Compound; Symmetry; Case; Theory; Remark; Result
TaCl5 on H-covered Ru(0001) (θ_H = 1 ML, fcc hollows); -; molecular adsorbate, areal density 0.99 nm⁻²; r2SCAN+rVV10; -; "shortest nonbonded Ta···Ru distance between adsorbate Ta and surface Ru 4.36 Å; maximum adsorption-induced Ta–Cl bond length change 0.043 Å"
a-InGaZnO4 (low density, 4.75 g/cc); -; "In atom (bonded to 5 O; 3.81 Å from the defect) at an O vacancy holding one H (charge -1; as H on metal; the missing O was bonded to 2 In and 1 Ga; nearest metals Ga at 1.6 Å, In at 2.3 Å, Ga at 3.3 Å, In at 3.6 Å and In at 3.7 Å)"; HSE06 on r2SCAN geometries; "such values missed their lab check, which had only other elements; a learned potential made the glass; metals trap two of the electrons, and in HSE06 such forms are almost never as stable as charge +1"; quadrupole coupling constant C_Q of ¹¹⁵In 250 MHz
Co; Fm-3m; free-standing 1.21 nm thick (100) film, 7 monolayers, 300 K, transport along [001]; DFT (PBEsol); not checked against measurements; "ballistic conductance per width G/W at -0.2 eV relative to the Fermi level 23.9 G₀/nm; ballistic conductance per width G/W at -0.1 eV relative to the Fermi level 23.5 G₀/nm; ballistic conductance per width G/W at +0.1 eV relative to the Fermi level 22.5 G₀/nm; ballistic conductance per width G/W at +0.2 eV relative to the Fermi level 24.4 G₀/nm"
3C-SiC; -; hydrogen in an interstitial position (H_i), 3C polytype, charge 0, spin 1/2, about Cs symmetry, nucleus: Si with 4 C at 1.87 to 1.90 Å, 2.71 Å from the atom with the most spin, mean of 3 alike; HSE06 hybrid DFT; "this charge is never the stable one; the cell is far too small for this state; the isotropic part lacks core polarization"; "smallest-magnitude principal value of the ²⁹Si hyperfine tensor -5.65 MHz; intermediate-magnitude principal value of the ²⁹Si hyperfine tensor -5.80 MHz; ²⁹Si principal hyperfine coupling constant of largest magnitude -7.40 MHz"
ScGe2; Cmcm; monocrystalline with (101) top facet, current flow in the plane of that facet and normal to [10-1], zero surface specularity; r2SCAN + a Boltzmann size-effect model; "not checked against measurements; its bulk resistivity comes from a calculation that missed its lab check"; "295 K resistivity of a 5 nm-thick film 53.9 uOhm cm; 295 K resistivity of a 10 nm-thick film 42.3 uOhm cm; 295 K resistivity of a 20 nm-thick film 36.4 uOhm cm"
rutile (001) TiO2/SiO2 SL; -; unstressed stack of alternating 3- and 3-cation-plane slabs, Amm2 space group, ideal rutile coordinate system with b ≥ a; r2SCAN+rVV10; "not checked against measurements; undoped rutile TiO2 comes out much too soft"; "mean polar displacement Δ_Ti along a 0.108 Å; mean Ti polar displacement along the b axis 0.108 Å; average Ti polar off-centering along c 0.000 Å"
free-standing (111) slab of polar orthorhombic (Pca21) Hf0.5Zr0.5O2 with 5 cation layers; -; polar axis c, Hf and Zr in alternate planes, with 1 × (O²⁻ added on the positive face and O²⁻ taken off on the negative face) per 45 Å² cell; r2SCAN+rVV10; "not checked against measurements; includes the effect of the field from its faces' net charge; it may have no barrier to the lower form; only metastable"; "excess normal force per unit width per face along the 7.14 Å cell edge (positive in tension) 5.44 N/m; excess in-plane normal force per unit width per face perpendicular to the 7.14 Å cell edge (positive in tension) 2.01 N/m; per-face excess shear stress magnitude along the 7.14 Å cell vector 1.21 N/m"
t-HfO2 (112) slab in vacuum (P42/nmc, 8 cation layers); -; planes indexed in a 3.6 Å × 3.6 Å × 5.2 Å cell, 3 O → 2 N exchanges at a coverage of 1 per 36 Å² cell on each face; one-shot HSE06 on r2SCAN+rVV10 orbitals and geometries; "not checked against measurements; the film left that phase as it relaxed, and what it became depends on the search; the k-mesh can miss a band edge"; "ionization energy of the surface with the higher vacuum level 6.16 eV; depth of the valence band maximum below the lower of the two surface vacuum levels 6.13 eV; electron affinity (E_vac − E_C), higher-E_vac face 1.23 eV; E_EA on the low-vacuum-level side of the slab 1.20 eV; calculated band-gap energy (counting any surface states) 4.93 eV"
dissociation of adsorbed SiClI2 into SiClI* and I* on Si-terminated NiSi2(111); -; -; rev-vdW-DF2; this method missed its lab check; forward activation barrier from the adsorbed reactant 0.52 eV
RuAl; Pm-3m; Ar migration by the interstitial mechanism; RPBE on rescaled r2SCAN geometries; "not checked against measurements; the small cell strains the interstitial, raising its energy; the small cell strains the saddle, raising its energy; the barrier differs much at the rougher settings that chose the path"; "activation barrier for 3D migration neglecting zero-point vibrational energy 0.20 eV; migration energy E_m for three-dimensional diffusion including r2SCAN ZPE 0.19 eV"
alpha-Al2O3; R-3c; C on O's site next to interstitial Cu, charge -1, C1 symmetry, local vibrational mode: the 2nd highest of 2; r2SCAN meta-GGA; its lab check passed, but had no case like this; "ω_harm 942 cm-1; vibrational frequency in the harmonic approximation with the defect's C labelled as ¹³C rather than ¹²C 914 cm-1"
gaseous CuCl(CNMe); -; name: chloro(methyl isocyanide)copper; CCSD(T)//ωB97X-D3(BJ); not checked against measurements; "IE_v 9.32 eV; adiabatic ionisation energy 9.35 eV; adiabatic electron affinity EA_ad 0.45 eV; E(neutral) − E(anion) at the anion's equilibrium geometry 1.19 eV"
Si(100)-2×1 with the dangling bond of every dimer atom saturated by one Cl; -; etch step (*Si)2(*SiCl)SiCl + Br2(g) → (*Si)2SiBrCl + *SiBrCl (Br2 breaking the Si-Si dimer bond), 1.18 nm² surface cell; transition-state theory on r2SCAN+rVV10; "this method missed its lab check on barriers; a lower path may exist"; "log10 of the reaction rate per free site in s⁻¹ from the gas phase at 1 Torr and 25 °C -6.8; log10 of the reaction rate per free site in s⁻¹ from the gas phase at 1 Torr and 250 °C -3.0; log10 of the reaction rate per free site in s⁻¹ from the gas phase at 1 Torr and 600 °C -0.8; base-10 logarithm of the first-order rate constant in s⁻¹ for reaction of the adsorbed reactant at 25 °C 0.6; base-10 logarithm of the first-order rate constant in s⁻¹ for reaction of the adsorbed reactant at 250 °C 5.5"
(Zn, Zr)-codoped w-AlN with Zn on 4.17% and Zr on 4.17% of cation sites; -; zero external stress, single Al44Zn2Zr2N48 SQS cell, lowest-lying free (unconstrained) switching path found, 48-f.u. cell; HSE06 on r2SCAN+rVV10 geometries; not checked against measurements; polarization switching barrier 81.2 meV per formula unit
interstitial F in amorphous In-Zn oxide (In:Zn = 1:1); -; at a site where it rests at charge -1 as a fluoride ion, with F bonded to Zn at 2.15 Å, In at 2.17 Å, Zn at 2.29 Å, Zn at 2.42 Å, Fermi level at the conduction band minimum, against ½F2; HISS; "a learned potential made the glass; not checked against measurements; one site in one model"; defect formation energy, q = -1 -3.29 eV
one Sc atom on a free-standing pristine MoTe2 monolayer with the trigonal prismatic 1H structure; -; adatom binding site, substrate supercell of 63 atoms; r2SCAN+rVV10; -; "highest occupied molecular orbital (HOMO) energy with respect to the vacuum on the atom's side of the sheet -3.65 eV; lowest unoccupied eigenvalue aligned to the electrostatic vacuum potential on the atom's side -3.47 eV"